Computed values

We ran r²SCAN on N at a vacancy of Cu near Cu on Al's site in CuAl (space group C2/m, No. 12) (in place of one Al atom on the 2d site, with β = 125°) (remark: probably only metastable against splitting into two defects) and found that its N offset from the closest perfect-lattice Cu site is 1.38 Å.

We ran rev-vdW-DF2 on the sublimation Al2(CH2SiMe3)4(OSiMe3)2(s) → Al2(CH2SiMe3)4(OSiMe3)2(g) (CH2SiMe3 has SMILES C[Si](C)(C)[CH2-]) (molecular crystal, space group P1̄, Z = 2 in the primitive cell, hypothetical structure based on the In analogue) (remark: this method missed its lab check on differences between like compounds; this functional's sublimation energies depend on the pseudopotentials) and found that its E_sub (no ZPE or thermal corrections) is 162.5 kJ/mol, its subl. enthalpy (298 K, ΔE_static − 2RT approximation) is 157.5 kJ/mol, its intermolecular cohesive energy (molecules fixed in their crystal conformation) is 169.9 kJ/mol and its monomer relaxation energy E(optimized) − E(crystal geometry) is -7.4 kJ/mol.